{"compound": "Li4Er4Co7Ni3", "space_group": "R-3m", "method": "DFT-PBE", "formation energy per atom [eV/atom]": -0.12}
{"compound": "In2SrSi2", "space_group": "I4/mmm, no. 139", "method": "PBE+D3(BJ)", "remark": "doubtful: it includes the strain energy of another functional's geometry", "formation energy per atom [eV/atom]": -0.12}
{"compound": "Mn3CuIn10", "space_group": "P63/mmc", "method": "DFT-PBE", "formation energy per atom [eV/atom]": 0.13}
{"compound": "RbYOSe", "space_group": "Pmm2", "method": "DFT-r2SCAN", "formation energy per atom [eV/atom]": -2.21}
{"compound": "tetradymite-type Sb2SeTe2", "method": "DFT (LDA)", "formation energy per atom [eV/atom]": -0.20}
{"compound": "HfNb2N3", "space_group": "P4/mmm", "method": "DFT-PBE", "remark": "doubtful: it includes the strain energy of another functional's geometry", "formation energy per atom [eV/atom]": -1.22}
{"compound": "SnPdAgAu", "space_group": "P3m1, no. 156", "method": "DFT-PBE", "remark": "doubtful: it includes the strain energy of another functional's geometry", "formation energy per atom [eV/atom]": 0.09}
{"compound": "GeC", "space_group": "Imm2", "method": "rev-vdW-DF2", "formation energy per atom [eV/atom]": 0.76}